Simulation summary

[r²SCAN] CdZn5Se3Te3 (space group Cm), Sb substituting for Se (site 2 of 3), 1 in 9: total magnetization of the cell = 0.999 μB, largest local spin magnetic moment μ_spin = 0.211 μB
[HSE06] YSeF (space group P4/nmm), neutral Se vacancy, 24-atom cell (remark: doubtful): total magnetization of the cell = 0.250 μB, largest local spin magnetic moment μ_spin = 0.021 μB